DFT results

Q: What does r²SCAN ΔSCF on r²SCAN+rVV10 geometries give for a surface Hf atom (bonded to 6 O; 1.9 Å below the surface's top heavy atom; one of 6 alike) of OH-terminated m-HfO2(-111) (terminal OH: 2.3 nm⁻², bridging OH: 2.3 nm⁻²) (remark: its lab check passed, but had no case like this; its calibration, in a metal, may not carry over; less sure for a transition metal in a compound)?
A: The Hf 4f7/2 binding energy (referenced to the vacuum level, calibrated to one measured line) is 21.52 eV.